Simulation summary

According to DD-PBE0, a neutral fluorine vacancy (VF) (site 1 of 2) in lithium hexafluoroplatinate(IV) (Li2PtF6) [P42/mnm] (36-atom cell) has a theoretical widest gap near the Fermi level of 5.782 eV, a theoretical gap between filled and empty levels of 5.782 eV, a net spin moment of the cell of 1 μB and a largest spin moment on one atom of 0.556 μB. According to PET-OMAD-S (machine-learned potential), GaAuBa [P213] has a bulk modulus of 49 GPa. At the MACE-MPA-0+D3(BJ) (machine-learned potential) level, K2SiP2 [Ibam] shows a shear modulus (Hill average) of 12.76 GPa, a Young's modulus (Hill average) of 34.06 GPa, a Poisson's ratio (Hill average) of 0.334, a longitudinal speed of sound in a polycrystal of 4.894 km/s, a transverse speed of sound in a polycrystal of 2.442 km/s and an elastic Debye temperature of 274.9 K. At the WC level, a ruthenium-for-iron substitution (RuFe) in In3Fe2Sr [Cmcm] (1 in 8) (remark: not the ground state) shows a density of states within about 0.4 eV of the Fermi level of 0.858 states/eV per atom, a spin polarisation near the Fermi level of -46.16 %, a net spin moment of the cell of 17.11 μB and a largest spin moment on one atom of 2.607 μB. According to r2SCAN+D3(BJ), a sheet of ZrSnTe4 [Cmc21] (2 layers) has an electron effective mass of 0.45 m_e. At the PET-OMat-S+D3(BJ) (machine-learned potential) level, a neutral interstitial hydrogen atom (H_i) in fluorite-type barium fluoride (24-atom cell, Ba-rich) shows a formation energy of 2.42 eV. At the hybrid DFT (HSE06) level, MgPt2Si2 [C2/m] shows a density of states within about 0.4 eV of the Fermi level of 0.228 states/eV per atom. According to hybrid DFT (HSE06), a neutral Y vacancy (next to 3 S and 3 Se) in Y8PtSe3S4 [R-3m] (64-atom cell) has a density of states within about 0.4 eV of the Fermi level of 0.356 states/eV per atom. At the TM level, a (100) slab of Al3Ag5 [C2/m] (9.2 Å film) shows a density of states within about 0.2 eV of the Fermi level of 0.332 states/eV per atom. At the r2SCAN+D3(BJ) level, an atomically thin sheet of ordered SnS1.6Se0.4 [C2/m] (1 layer) shows a mean distance to the nearest neighbour of 2.582 Å, a height between the outermost atoms of 3.272 Å, a lattice constant a of 3.693 Å and a lattice constant b of 31.92 Å. At the HISS level, InHgCuTe3 [Cm] shows a theoretical band gap of 0.84 eV. According to r2SCAN+SOC, a (010) slab of AlGaZn2La [Imm2] (10.5 Å film) has a work function of 3.83 eV.